At the HSE06 ΔSCF on r2SCAN+rVV10 geometries level, a surface Hf atom (bonded to 5 O and 2 F, and to O of the adsorbate; 1.3 Å below the adsorbate-free surface's top heavy atom) beside intact adsorbed H2O2 on fluorinated monoclinic HfO<sub>2</sub>(001) surface with 7.6 bridging F atoms per nm² (surface coverage 0.95 nm⁻²) (remark: its lab check passed, but had no case like this; one of several forms of this termination; the surface is metastable, as it has a lower form; less sure for a transition metal in a compound) shows a Hf 4f7/2 binding energy shift relative to the substrate peak of 0.55 eV.